PBEsol on r2SCAN geometries gives titanium impurity atoms dissolved in molybdenum silicide (MoSi₂) (No. 139) (element-rich limits at μi = μi(pure element) or where a vacancy formation energy reaches zero, other compounds neglected) (remark: the same calculation in r2SCAN missed its lab check; may not be converged with the cell's size; this route is in doubt) an equilibrium activation energy for diffusion by the Mo vacancy mechanism, relative to its most stable site (Mo-rich limit) of 9.89 eV and an activation energy for Mo-vacancy-mediated diffusion at equilibrium under Si-rich conditions, referenced to the most stable site of 8.03 eV. r2SCAN predicts that cobalt impurity atoms dissolved in molybdenum carbide (MoC) (No. 187) (element-rich limits at μi = μi(pure element) or where a vacancy formation energy reaches zero, other compounds neglected) (remark: this method missed its lab check) has an equilibrium activation energy for diffusion by the Mo vacancy mechanism, relative to its most stable site (Mo-rich limit) of 8.47 eV, an activation energy for C-vacancy-mediated diffusion at equilibrium under Mo-rich conditions, referenced to the most stable site of 5.55 eV, an activation energy for Mo-vacancy-mediated diffusion at equilibrium under C-rich conditions, referenced to the most stable site of 8.04 eV and an equilibrium activation energy for diffusion by the C vacancy mechanism, relative to its most stable site (C-rich limit) of 6.83 eV. optB86b-vdW on r2SCAN geometries gives dissolved Co in Mo2C (Pbcn) (rich limits set by the pure elements or spontaneous vacancies, ignoring other compounds) (remark: the same calculation in r2SCAN missed its lab check; this route is in doubt) an equilibrium activation energy for diffusion by the Mo vacancy mechanism, relative to its most stable site (Mo-rich limit) of 4.91 eV and an activation energy for Mo-vacancy-mediated diffusion at equilibrium under C-rich conditions, referenced to the most stable site of 4.63 eV. PBEsol on r2SCAN geometries predicts that titanium impurity atoms dissolved in molybdenum nitride (MoN) (No. 62) (element-rich limits at μi = μi(pure element) or where a vacancy formation energy reaches zero, other compounds neglected) (remark: the same calculation in r2SCAN missed its lab check; the perfect host can distort, which makes this less sure; this route is in doubt) has an equilibrium activation energy for diffusion by the Mo vacancy mechanism, relative to its most stable site (Mo-rich limit) of 4.09 eV and an activation energy for Mo-vacancy-mediated diffusion at equilibrium under N-rich conditions, referenced to the most stable site of 3.02 eV. optB86b-vdW on r2SCAN geometries predicts that dissolved Al in Mo2N (I41/amd) (rich limits set by the pure elements or spontaneous vacancies, ignoring other compounds) (remark: the same calculation in r2SCAN missed its lab check; the host's order may not be its lowest; the perfect host can distort, which makes this less sure; may not be converged with the cell's size; this route is in doubt) has an equilibrium activation energy for diffusion by the Mo vacancy mechanism, relative to its most stable site (Mo-rich limit) of 3.05 eV and an activation energy for Mo-vacancy-mediated diffusion at equilibrium under N-rich conditions, referenced to the most stable site of 2.80 eV.